Calculated properties

Task: estimate the rev-vdW-DF2 result for the band of the bend of CH bonded to two C and Ru (mixed with the skeletal bend at CH bonded to two C and Ru; the 6th highest in wavenumber of 6 such; 5 modes per cell) at the reacting site after the step Si-H* + RuCp2 → Si-Ru(C5H5)* + CpH on H-terminated Si(100)-(2×1) (one H per dimer atom) (1.2 nm² supercell) (remark: not checked against measurements; the product may have lower forms).
Answer: surface-normal component of the infrared intensity per cell 14 km/mol